DFT (PBEsol) predicts that rhombohedral PbCaAg$_2$Br$_6$ (space group R3) (on the lattice of Na2CaPbBr6) has a calculated band gap of 2.23 eV.